When Ni3CoLa4O10 (P-1) is calculated with MACE-MPA-0 (machine-learned potential), the bulk elastic modulus is 109 GPa.

Experimentally, Pd3Np (Pm-3m) has an ordered moment of 2 μB (cubic, for Np, sublattice magnetization, constant up to 45 K). We ran PBEsol on Pd3Np (Pm-3m) and found that its mean density of states in a window of roughly ±0.4 eV centred on E_F is 1.859 states/eV per atom and its largest atomic spin magnetic moment is 3.165 μB.

We ran PBEsol on the (10-10) face of ZnCu2AuY4 (R-3m) (7.1 Å thick) and found that its work function is 3.18 eV.

We ran N12-SX on F substituting for O in SrLa2RuO6 (R-3) (1 in 24) (remark: doubtful) and found that its calculated width of the largest electronic gap close to E_F is 1.594 eV and its calculated electronic gap between occupied and empty levels is 1.594 eV.

When IrY2Ge (P21/m) is calculated with PET-OMAD-S (machine-learned potential), the formation energy is -0.88 eV per atom.

We ran r2SCAN on V substituting for Sc (12-fold site) in Sc4CSe3 (Cmmm) (1 in 16) and found that its mean density of states in a window of roughly ±0.4 eV centred on E_F is 0.348 states/eV per atom, its electron spin polarization in an energy window around E_F is -0.09 %, its net magnetic moment of the simulation cell (spin only) is 1.965 μB and its largest atomic spin magnetic moment is 1.965 μB.

When a (100) slab of SnPtSe (around 9 angstroms thick, outermost tin swapped out for silicon) is calculated with HSE06, the IP is 5.12 eV.

We ran HSE06 on Cl replacing Se (Cl_{Se}) (next to 2 Cd and 2 Hg) in HgCd2Se2Te (Cm) (1 in every 12 substituted) and found that its substitutional energy is 0.28 eV.

We ran PET-MAD-S 1.6 (machine-learned potential) on BiZnFr (P-6m2) and found that its average volume per atom is 40.1 Å³ per atom.

We ran EAM (force field) on Co2CuAgAl4 (C222) (remark: doubtful: it relaxed to a cell whose proportions differ from the given one's by over 8%) and found that its bulk elastic modulus is 118 GPa.

We ran HSE06 on Al substituting for Rh in Ba3CaRh2O9 (P-3m1) (1 in 4) (remark: doubtful: the cell isn't fully relaxed) and found that its mean density of states in a window of roughly ±0.4 eV centred on E_F is 0.079 states/eV per atom, its electron spin polarization in an energy window around E_F is -72.93 %, its net magnetic moment of the simulation cell (spin only) is 8 μB and its largest atomic spin magnetic moment is 1.417 μB.

When ScTe4 (P4/mcc) is calculated with PET-MAD-S 1.6 (machine-learned potential), the G_H is 14.23 GPa, the aggregate Young's modulus Y (VRH) is 36.45 GPa, the c11 is 57.24 GPa, the c12 is 17.61 GPa, the c13 is 14.47 GPa and the c33 is 44.07 GPa.

When C substituting for As (site 2 of 3) in InGa6As7 (R3) (1 in 14) is calculated with HSE06 (remark: doubtful: it includes the strain energy of another functional's geometry), the substitutional energy is 3.17 eV.

We ran PBEsol on a neutral Ir-on-Mg antisite in MgIr2In (P4/mmm) (32-atom cell, from the pure elements) and found that its E_f is 1.96 eV.

We ran PBEsol on LaC8 (P6/mmm) and found that its bulk elastic modulus is 184 GPa.

We ran PBEsol on Cd replacing Ag (Cd_{Ag}) in AgIrMo5Ti (Pmm2) (1 in every 4 substituted) and found that its substitutional energy is -0.04 eV.